DFT results

glassy InGaZnO₄, O atom (bonded to 2 In, 1 Ga and 1 Zn; 3.10 Å from the defect) at interstitial H (charge -1; as H on metal; nearest metals In at 1.8 Å, In at 2.0 Å, Ga at 3.0 Å, Ga at 3.0 Å and In at 3.1 Å) | HSE06 on r2SCAN geometries (remark: such values missed their lab check; a learned potential made the glass; usually not the lowest form at this charge; includes a lasting rearrangement of the glass) | electric quadrupole coupling constant C_Q of the O-17 nucleus -2.35 MHz
4H-SiC, (Cᵢ–Al_Si) defect complex, 4H polytype, charge +1, Cs symmetry, local vibrational mode: the only one, mainly a stretch of C-C | DFT (r2SCAN) | fraction of the mode's kinetic energy localized on the defect's C atom 0.50 | modal kinetic energy fraction (one C at 1.25 Å from the defect C) 0.49 | angle between the c axis and the displacement of the defect C atom 38 degrees